First-principles data

crystal & space group & system & method & remark & result \\
\hline
hydroxylated monoclinic ZrO2(-111), with 4.5 bridging OH per nm², carrying the product of O-H* + RuO4 → O-RuO3(OH)* & - & reaction RuO3(OH)* + H2 → RuHO3* + H2O, lateral cell area 1.33 nm², under 10 Pa of gas & transition-state theory on HSE06-D3(BJ)//r2SCAN+rVV10 & not checked against measurements; with estimated vibrations & log10(net TOF / s⁻¹) at 150 °C, without competing reactions -8.7; log10(net TOF / s⁻¹) at 250 °C, without competing reactions -6.5; log10(net TOF / s⁻¹) at 350 °C, without competing reactions -5.0; log10(net TOF / s⁻¹) at 450 °C, without competing reactions -3.9 \\
interstitial H in amorphous In-Ga-Zn oxide (In:Ga:Zn = 1:2:1) & - & charge -1, as a hydroxyl whose O is bonded to Ga at 1.85 Å, Zn at 2.10 Å, Zn at 2.23 Å, with the next O 1.51 Å from H & DFT-r2SCAN & a learned potential made the glass; this method's wavenumbers just missed their lab check & O-H stretching frequency in the harmonic approximation 2681 cm⁻¹; bond length d(O-H) 1.017 Å; Bader charge of the hydrogen atom 0.62 e \\
bare Si(100), with buckled dimers (p(2×2)) & - & N atom (in C6H18N3Sn; bonded to 2 C and Sn) of reacted Sn(NMe2)4 (split into C6H18N3Sn (on Si) and C2H6N (on Si)), coverage 0.85 per nm² & PBEsol ΔSCF on r2SCAN+rVV10 geometries & not checked against measurements; other products may be lower & XPS chemical shift of N 1s relative to nitrogen bonded to 2 C and Sn in gaseous tetrakis(dimethylamino)tin -0.32 eV \\
In-Ga-Zn oxide (amorphous, 3:2:1 metal atomic ratio) & - & O atom (bonded to 1 In, 2 Ga and 1 Zn; 2.38 Å from the defect) at an O vacancy holding one H (charge -1; as H on metal; the missing O was bonded to 2 In and 2 Ga; nearest metals Ga at 2.0 Å, In at 2.1 Å, In at 2.2 Å, Ga at 2.2 Å and In at 3.5 Å) & DFT-r2SCAN & such values missed their lab check; a learned potential made the glass; metals trap two of the electrons, and in HSE06 such forms are almost never as stable as charge +1; the sign means little, as η is near 1 & ¹⁷O quadrupolar coupling constant C_Q -2.31 MHz; EFG asymmetry parameter η 0.94 \\
short-circuited NbN(111)/Pca2_1-HfO2(001)/NbN(111) heterostructure with each electrode terminated by its N plane & - & thickness 8 cation planes, NaCl-type NbN strained to the film, abrupt single-domain model, cubic fluorite as the polarization reference, plane index starting at the interface that P points away from & r2SCAN+rVV10 & not checked against measurements; an electrode reconstructed & out-of-plane polar displacement of cations relative to anions in cation layer 2 0.31 Å; out-of-plane polar displacement of cations relative to anions in cation layer 3 0.33 Å; out-of-plane polar displacement of cations relative to anions in cation layer 4 0.34 Å; out-of-plane polar displacement of cations relative to anions in cation layer 5 0.34 Å; out-of-plane polar displacement of cations relative to anions in cation layer 6 0.36 Å; out-of-plane polar displacement of cations relative to anions in cation layer 7 0.37 Å \\
a-SiO2 (4.1 OH/nm²) & - & full inhibitor layer of (dimethylamino)dimethyl(octyl)silane (bound by SiMe2(nOct)(NMe2) + H* → SiC10H23* + C2H7N), 1.45 nm² supercell, coverage of 2.8 molecules/nm² & r2SCAN+rVV10 & one patch of a glass that a learned potential made; the slab has a lower form & highest occupied Kohn-Sham eigenvalue of the slab, measured from the vacuum level -6.48 eV; lowest unoccupied eigenvalue of the slab, aligned to the vacuum level -1.10 eV \\
amorphous Si3N4 film surface with NH2 and NH site densities of 4.3 and 4.3 nm⁻², respectively & - & H2 adsorbed on a full inhibitor layer of benzenethiol (bound by PhSH + NH2* → C6H5S* + NH3; 3.4 per nm²), lateral cell area 1.16 nm², under 10 Pa of gas & transition-state theory on HSE06-D3(BJ)//r2SCAN+rVV10 & r2SCAN+rVV10 missed its lab check on layers' densities and losses; one patch of a glass that a learned potential made; the slab has a lower form & log10 θ_eq of the intact molecule at 250 °C, neglecting reactions -7.6 \\
wurtzite AlN & - & H_i-O_N associate, charge 0, Cs symmetry, local vibrational mode: the 3rd highest of 3 & RPBE at r2SCAN's lattice & - & harmonic vibrational frequency 1258 cm⁻¹ \\
an adlayer of SiCl on Rh(211) & - & 1.07 nm² cell & rev-vdW-DF2 & - & adsorbate formation energy, averaged over all adsorbates at 0.9/nm², with respect to SiH4(g), HCl(g) and H2(g) -3.66 eV; adsorbate formation energy, averaged over all adsorbates at 2.8/nm², with respect to SiH4(g), HCl(g) and H2(g) -3.65 eV; adsorbate formation energy, averaged over all adsorbates at 3.7/nm², with respect to SiH4(g), HCl(g) and H2(g) -3.51 eV; adsorbate formation energy, averaged over all adsorbates at 5.6/nm², with respect to SiH4(g), HCl(g) and H2(g) -3.23 eV; adsorbate formation energy, averaged over all adsorbates at 7.5/nm², with respect to SiH4(g), HCl(g) and H2(g) -3.08 eV; adsorbate formation energy, averaged over all adsorbates at 9.4/nm², with respect to SiH4(g), HCl(g) and H2(g) -2.85 eV \\
the gas-phase dissociative electron attachment e⁻ + AsH2(NEtMe) → AsH(NEtMe)⁻ + H & - & - & CCSD(T)//ωB97X-D3(BJ) & not checked against measurements & thermodynamic energy threshold E_thr at 0 K 1.85 eV \\
gaseous GaF(OH)2⁺ & - & doublet, cation of: fluorodihydroxogallium & ωB97X-D3(BJ) & - & zero-point energy 0.731 eV; lowest harmonic vibrational wavenumber 103 cm⁻¹; highest harmonic vibrational frequency 3839 cm⁻¹ \\
dissociation of adsorbed CH3NC(CH3)NCH into adsorbed CH3NC(CH3)NC and H on Ru(0001) & - & - & RPBE//rev-vdW-DF2 & not checked against measurements & ΔE_rxn (species adsorbed separately) -0.24 eV \\
m-HfO2 & - & P_O defect, 3-fold Hf-coordinated O site, mean distance 2.08 Å, total magnetic moment 1 μB for q = +6 and 0 μB for q = +5, metastable configuration for q = +5 & HISS & it has rearranged away from the named sites; one charge is never the lowest (negative U); an unsure charge correction; the host also self-traps holes; such values missed their lab check & E_opt (vertical), hole photoionization to the valence band from charge +6 4.34 eV \\
tetragonal (P42/nmc) Hf0.25Zr0.75O2 with Y on 12.5% of the cation sites and compensating vacancies on 3.12% of the O sites & - & stress-free, one quasi-random Zr21Hf7Y4O62 cell & r2SCAN+rVV10 & not checked against measurements; the tetragonal cell is distorted, and is tetragonal only on average & K_VRH 190 GPa; polycrystalline shear modulus in the Hill approximation 63 GPa \\
Sb substituting for Mo in free-standing monolayer 2H-MoS2 & - & - & dielectric-dependent range-separated hybrid r2SCAN & such values missed their lab check & charge-state transition level (+1/0) referenced to the VBM 0.54 eV; charge-state transition level (+1/0) under the CBM 2.22 eV; vacuum-referenced (+1/0) charge transition level -6.12 eV; charge-state transition level (0/-1) referenced to the VBM 1.38 eV; charge-state transition level (0/-1) under the CBM 1.38 eV; vacuum-referenced (0/-1) charge transition level -5.28 eV \\
an isolated pair of neutral Ge and Bi atoms & - & lowest electronic state found, spin-unrestricted & scalar-relativistic LDA & unlike r2SCAN's & number of unpaired electrons (n_α − n_β) at r = 0.6 Å 1 \\
silver–barium neutral-atom pair in isolation & - & lowest state identified, spin-unrestricted SCF & scalar-relativistic CCSD(T) & unlike r2SCAN's & number of unpaired electrons (n_α − n_β) at r = 0.6 Å 5; number of unpaired electrons (n_α − n_β) at r = 0.7 Å 5 \\
gas-phase dissociation Hf(SMe)4 → Hf(SMe)3 + SMe & - & - & r2SCAN-D4//ωB97X-D3(BJ) & not checked against measurements & bond strength (BDE, 0 K) 3.89 eV \\
amorphous InGaZnO4 with a low mass density of 5.53 g cm⁻³ & - & In atom (neighbours O at 2.07, 2.10, 2.15, 2.16, 2.23 and 2.53 Å; nearest metal Ga at 2.96 Å; 4.64 Å from the defect) at an O vacancy (charge +1; the missing O was bonded to 2 In and 1 Ga; nearest metals In at 1.9 Å, In at 2.2 Å, Ga at 2.9 Å, Ga at 3.2 Å and Zn at 3.2 Å) & HSE06 on r2SCAN geometries & a learned potential made the glass; this form is never the stable one in HSE06 & s contribution to the local spin moment in the PAW sphere 0.002 electrons; on-site p spin magnetisation within the PAW radius 0.001 electrons; on-site d spin population (PAW sphere) 0.001 electrons \\
gas-phase reaction Al(C2H5)2(EtCp) → Al(cyclo[C(CH2)CHCHCHCH])(C2H5)2 + CH3 & - & - & optB88-vdW//PBE0-D3(BJ) & not checked against measurements & molar reaction enthalpy at 298 K 284.3 kJ/mol \\
the gas-phase dissociative ionization e⁻ + GaH3(NCMe) → GaH2(NCMe) + H⁺ + 2 e⁻ & - & NCMe: acetonitrile & r2SCAN-D4//ωB97X-D3(BJ) & not checked against measurements & thermodynamic energy threshold E_thr at 0 K 16.96 eV \\
initially clean Al(111) after adsorption of 1.2 H atoms per nm² & - & 0.83 nm² surface cell & r2SCAN+rVV10 & - & back bonds broken per computational cell 0.0 \\
the gas-phase ion-pair formation e⁻ + Sn(OtBu)3 → Sn(OtBu)2⁻ + OtBu⁺ (rearranged) + e⁻ & - & - & B2GP-PLYP-D3(BJ)//ωB97X-D3(BJ) & not checked against measurements & thermodynamic energy threshold E_thr at 0 K 6.67 eV \\
transition state for the gas-phase protolysis reaction RuF5 + N2H4 → Ru(NH2NH)F4 + HF & - & quartet path & ωB97X-D3(BJ) & - & distance between the Ru and F atoms of the bond being broken 2.11 Å; Mayer bond order of the breaking Ru–F bond 0.35; distance between the H and N atoms of the bond being broken 1.40 Å; Mayer bond order of the breaking H–N bond 0.30; d(Ru–N) of the forming bond 2.82 Å; MBO of the forming Ru–N bond 0.13 \\
rutile SnO2 & P4_2/mnm & v_Sn defect, charge state -1, total spin 1/2, approximate point group C1 & PBEsol on HSE06 geometries & the state is in doubt & total spin-up minus spin-down population of the O atoms 1.00 electrons; total spin-up minus spin-down population of the Sn atoms -0.01 electrons \\
F in-diffusion saddle point for the Si termination of CoSi2(111) & - & the most weakly bound atom of an adsorbed layer of 4.0 F atoms/nm² (2 per cell), with the others left on the surface, between its most stable site up to 2.58 Å deep and that 2.58 to 5.16 Å deep & rev-vdW-DF2 & a whole plane shifted sideways, so it may depend on the slab's size; the saddle leads to a state with a displaced host atom & F local-mode frequency, lower of two normal to the migration path, host frozen 251 cm⁻¹; vibrational wavenumber of F in the frozen host (upper of two modes normal to the path) 515 cm⁻¹ \\
•C≡Si3 defect near the interface of SiO2 on polar-face 4H-SiC in model 4 & - & 0.8 Å into the 4H-SiC from interface 2, the C face, (000-1), of 4H-SiC against SiO2, total charge 0, reaction: C• + H2 → C-H + H & LC-ωPBE & one path at one site in one model; the same calculation in HSE06 missed its lab check & barrier for the forward reaction 0.47 eV; reverse energy barrier 0.53 eV; energy of reaction (final minus initial state) -0.06 eV \\
zincblende AlN with 16.7% La cation substitution & - & zero pressure, one Al40La8N48 SQS & HSE06 on r2SCAN+rVV10 geometries & not checked against measurements & VBM relative to wurtzite, aligned at the anions -0.08 eV; LUMO level relative to the wurtzite phase's LUMO, aligned at the anions -0.16 eV \\
wurtzite ZnO & P63mc & Sn on Zn's site, charge +2, atom: Zn with 4 O at 1.93 to 2.09 Å, 3.3 Å from the defect & r2SCAN ΔSCF & such values missed their lab check, which had only other elements & binding-energy shift of the Zn 2p photoemission peak from its position in the defect-free material 1.01 eV; Zn 2p BE shift due to initial-state effects, relative to the perfect lattice 1.04 eV; screening contribution to the Zn 2p binding-energy shift with respect to the pristine crystal -0.03 eV \\
pristine RuAl(110) & - & surface Ru atom (bonded to 6 Al and 4 Ru, and to Cl of the adsorbate; 0.1 Å above the adsorbate-free surface's top heavy atom; one of 2 alike) beside reacted SiCl2 (split into ClSi (on Al and Ru) and Cl (on Al and Ru)), surface coverage 1.00 nm⁻² & r2SCAN ΔSCF on r2SCAN+rVV10 geometries & its lab check passed, but had no case like this; other products may be lower & Ru 3d5/2 binding energy shift relative to the substrate peak -0.02 eV; initial-state contribution to the substrate-referenced ruthenium 3d5/2 binding-energy shift 0.11 eV; final-state term of ΔE_B(Ru 3d5/2) relative to the substrate peak -0.13 eV \\
Ni vacancy on Ni/Si-terminated fluorite NiSi2(110) & - & ideal bulk-truncated surface & DFT-r2SCAN & not checked against measurements; its lowest form is Si vacancy plus Si on Ni's site; which defect holds an off-stoichiometry is unsure; this ideal face wouldn't be stable in equilibrium & E_form^eff (T = 300 °C, vs. bulk crystal at exact stoichiometry) -0.19 eV \\
a-Al2O3 (7.2 OH/nm²) & - & MoO2Cl2 adsorbed on a full inhibitor layer of ethanethiol (bound by EtSH + OH* → C2H5S* + H2O; 4.5 per nm²), 1.11 nm² supercell & rev-vdW-DF2//r2SCAN+rVV10 & not checked against measurements; one patch of a glass that a learned potential made; the slab has a lower form & E_ads of the molecule (negative = bound) -0.83 eV \\